Calculated properties

r2SCAN+rVV10 predicts that orthorhombic ordered Sr0.5Ca0.5Ga3 [#74] has an E_form of -0.5 eV atom⁻¹.